Formula & Symmetry & System & Functional & Remark & Result \\
\hline
CoNi$_{2}$Cu & P4mm & under biaxial strain of -1% in the (001) plane & MACE-MPA-0 (machine-learned potential) & - & strain energy per atom 1.728 meV per atom; mean in-plane normal stress in the tension-positive convention -2.538 GPa \\
SnGe$_{2}$Te$_{3}$ & Cm & biaxially strained by -3% in the (100) plane, cell otherwise fixed & PET-OMat-S (machine-learned potential) & - & strain energy per atom 17.46 meV per atom; mean in-plane normal stress in the tension-positive convention -3.289 GPa \\
HgIn & R$\bar{3}$m & biaxially strained by +2.4% in the (0001) plane, cell otherwise fixed & r2SCAN+SOC & doubtful & strain energy per atom 6.074 meV per atom \\
cubic antiperovskite lithium oxychloride & - & under biaxial strain of +1.5% in the (111) plane & DFT-PBE & - & strain energy per atom 2.136 meV per atom; mean in-plane normal stress in the tension-positive convention 1.819 GPa \\
InSbSeTe$_{2}$ & R3m & under biaxial strain of -1.5% in the (0001) plane & PBE+D3(BJ) & - & strain energy per atom 3.060 meV per atom; mean in-plane normal stress in the tension-positive convention -1.151 GPa \\
Sr$_{2}$FeTaO$_{6}$ & P4/mmm & uniaxially strained by +0.5% along [100] & MACE-MPA-0 (machine-learned potential) & - & strain energy per atom 0.249 meV per atom; uniaxial stress σ (positive in tension) 1.212 GPa \\
antiperovskite Ca$_{3}$SnO & - & uniaxially strained by +1.5% along [001] & r2SCAN+rVV10 & - & strain energy per atom 1.849 meV per atom; uniaxial stress σ (positive in tension) 1.635 GPa \\
silver chromium disulfide (AgCrS$_{2}$) & C2/m & under biaxial strain of -2.4% in the (001) plane & MACE-MPA-0 (machine-learned potential) & doubtful & strain energy per atom 9.599 meV per atom; mean in-plane normal stress in the tension-positive convention -3.076 GPa \\
PdAuSn$_{8}$ & C222 & uniaxially strained by +1.6% along [010] & PET-MAD-S 1.6 (machine-learned potential) & - & strain energy per atom 0.892 meV per atom; uniaxial stress σ (positive in tension) 0.732 GPa \\
Bi3SbTe6 & - & sheet, -2.4% biaxial strain in its plane & DFT-PBEsol & - & strain energy per atom 9.190 meV per atom; average in-plane stress (tensile positive) -1.907 N/m \\
InAlAsSb & Pmm2 & +2.4% biaxial strain in the (001) plane & DFT-PBE & - & strain energy per atom 7.142 meV per atom; mean in-plane normal stress in the tension-positive convention 1.668 GPa \\
silver arsenide (Ag$_{3}$As) & Pmm2 & under biaxial strain of +2% in the (001) plane & PET-MAD-S 1.6 (machine-learned potential) & - & strain energy per atom 4.560 meV per atom; mean in-plane normal stress in the tension-positive convention 1.819 GPa \\
ordered Ba$_{0.5}$Sr$_{0.5}$ZrO$_{3}$ & P4/mmm & under biaxial strain of +3% in the (001) plane & rigid-ion Morse (force field) & - & strain energy per atom 31.42 meV per atom; mean in-plane normal stress in the tension-positive convention 10.62 GPa \\
InAl4GaN6 & P3m1 & +3% biaxial strain in the (10-10) plane, other dimensions held & PET-OMAD-S (machine-learned potential) & - & strain energy per atom 25.88 meV per atom; mean in-plane normal stress in the tension-positive convention 11.44 GPa \\
ordered W$_{0.875}$Mo$_{0.125}$ & P$\bar{4}$m2 & uniaxially strained by -2% along [110] & DFT-r2SCAN & - & strain energy per atom 6.790 meV per atom; uniaxial stress σ (positive in tension) -6.596 GPa \\
ordered Cd$_{0.25}$Zn$_{0.75}$S$_{0.25}$Se$_{0.75}$ & R3m & uniaxially strained by -1% along [1$\bar{1}$00] & SevenNet-l3i5 (machine-learned potential) & - & strain energy per atom 0.406 meV per atom; uniaxial stress σ (positive in tension) -0.531 GPa \\
ordered PbTe$_{0.5}$S$_{0.5}$ & R$\bar{3}$m & uniaxially strained by +2% along [11$\bar{2}$0] & DFT-HSE06 & doubtful: it includes the strain energy of another functional's geometry & strain energy per atom -0.097 meV per atom \\
Ge3Si & P3m1 & -1% uniaxial strain along [0001] & DFT-PBEsol & - & strain energy per atom 1.244 meV per atom; uniaxial stress σ (positive in tension) -1.714 GPa \\
FeCo$_{2}$Ni$_{4}$Au & Pmm2 & under biaxial strain of -2% in the (100) plane & MACE-MPA-0 (machine-learned potential) & - & strain energy per atom 8.050 meV per atom; mean in-plane normal stress in the tension-positive convention -5.607 GPa \\
titanium monosilicide (TiSi) & Cmmm & uniaxially strained by -2.4% along [001] & MACE-MPA-0 (machine-learned potential) & - & strain energy per atom 3.355 meV per atom; uniaxial stress σ (positive in tension) -3.076 GPa \\
Ta$_{2}$Al$_{3}$C$_{4}$ & P6$_{3}$/mmc & ε = +2% along [1$\bar{1}$00], all other strain components zero & PET-MAD-S 1.6 (machine-learned potential) & - & strain energy per atom 5.808 meV per atom; uniaxial stress σ (positive in tension) 8.321 GPa \\
titanium dioxide (TiO$_{2}$) & P3$_{2}$21 & under biaxial strain of -0.8% in the (0001) plane & PBE+D2 & - & strain energy per atom -3.966 meV per atom; mean in-plane normal stress in the tension-positive convention 0.993 GPa \\
cadmium oxide (CdO) & F$\bar{4}$3m & biaxially strained by +1.5% in the (001) plane, cell otherwise fixed & PET-OMat-S (machine-learned potential) & - & strain energy per atom 4.462 meV per atom; mean in-plane normal stress in the tension-positive convention 2.687 GPa \\
ordered YSc$_{0.5}$In$_{0.5}$N$_{2}$ & P2/m & biaxially strained by -1.5% in the (010) plane, cell otherwise fixed & MACE-MPA-0+D3(BJ) (machine-learned potential) & - & strain energy per atom 8.127 meV per atom; mean in-plane normal stress in the tension-positive convention -6.826 GPa \\